[PBE0] HeSiO2 (I-42d): formation energy per atom = -2.19 eV/atom
[r2SCAN+D4] I2O5 (P2_1): volume = 15.5 Å³ per atom
[GGA-PBE] V3Ga2B4 (P-6m2): volume = 10.8 Å³ per atom
[GGA-PBE] Sc3Ni4Sb3 (P3m1): volume = 17.7 Å³ per atom